tetragonal RaCe2CoS5 (space group I4/mcm, No. 140); r2SCAN; band centre from the valence band top (filled shells, S 3p) -3.16 eV